Ga₃B₂P₅ (#44) (on the lattice of Ga3B2As5) was studied in hybrid DFT (HSE06), where its calculated direct band gap equals 1.829 eV.

MgSc2Pd3 (P4/mmm) (+1.2% uniaxial strain along [110]) was studied in mBEEF (remark: doubtful), where its density of states within about 0.2 eV of the Fermi energy equals 0.457 states/eV per atom.

Within DFT (r2SCAN), NbIr₃ (#194) is found to have a lattice constant a of 5.544 Å, a c of 4.455 Å, a density ρ of 18.75 g cm⁻³, an average nearest-neighbor distance of 2.735 Å and a mean interatomic distance between niobium and its 12 nearest neighbouring atoms of 2.765 Å. Measurements on NbIr3 (L12, Pm-3m) find a density of 18.8 g/cm³.

Within DFT (r2SCAN), CsO (#64) (+2.25% uniaxial strain along [010]) (remark: doubtful: two programs disagree under PBEsol) is found to have a distance from oxygen to the closest atom in its first coordination shell of 1.495 Å and a longest O–X distance (X = first-shell neighbor) of 1.495 Å.

Within DFT (PBEsol), SrZnB₂O₅ (#5) is found to have a bulk modulus B of 64 GPa.

Within DFT (r2SCAN), PbSiS2Se2 (C2) is found to have an average volume per atom of 29 Å3/atom.

Within DD-r2SCANH, ordered BaMgSe₀.₅S₁.₅ (#25) (+1% uniaxial strain along [001]) is found to have a calculated band gap of 3.7 eV.

Within DFT (PBEsol), BaSrMgAs2 (Cmc21) (remark: doubtful) is found to have a mean clamped-ion dielectric constant of 9.294 and a polarization-averaged long-wavelength refractive index of 3.049.